Calculated properties

Formula & Space group & Functional & Lowest zone-center optical phonon frequency (negative if imaginary) [cm-1] \\
\hline
scheelite-type CaMoO4 & I41/a & DFT-HSE06 & 114.5 \\